When BaMg3 [Fm-3m] is calculated with PET-MAD-S 1.6 (machine-learned potential), the cell volume per atom is 31.0 A^3/atom.